Calculated properties

Compound; Case; Method; Remark; ΔEB(Ge 2p) relative to the perfect crystal (initial state, mean of 3 atoms 2.7 Å from the defect centre) [eV]; ΔEB(Ge 2p) relative to the perfect crystal (initial state, mean of 3 atoms 3.9 Å from the defect centre) [eV]; ΔEB(Ge 2p) relative to the perfect crystal (initial state, mean of 5 atoms 4.0 Å from the defect centre) [eV]; ΔEB(Ge 2p) relative to the perfect crystal (initial state, mean of 3 atoms 4.4 Å from the defect centre) [eV]; ΔEB(Ge 2p) relative to the perfect crystal (initial state, mean of 3 atoms 5.0 Å from the defect centre) [eV]
diamond-cubic germanium; Bi–S complex (Bi_Ge–S_Ge), +1 charge state, lattice parameters fixed at experimental values; r2SCAN meta-GGA; "such values missed their lab check; one k-point can split like atoms by about 0.3 eV"; 0.82; 0.08; 0.33; 0.16; 0.18